DFT results

Crystal; System; Functional; Remark; C–Si distance in the transition state, breaking bond [angstrom]; Imaginary frequency of the transition state (magnitude, rigid slab) [cm^-1]; net Bader charge of the adsorbate at the transition state [e]; E_ZPE(TS) − E_ZPE(IS) [eV]
reaction SiH3CH3* → CH3* + SiH3* on Si-terminated IrSi(011) (axes b < a < c) precovered with 5.1 F per nm²; 1.57 nm² cell; rev-vdW-DF2; "the barrier may be too high, as the path starts above the reactants' lowest state; the surface itself rearranges; the layer rearranges into a higher form than its reference, and a lower one may exist"; 2.75; 97; 0.33; -0.06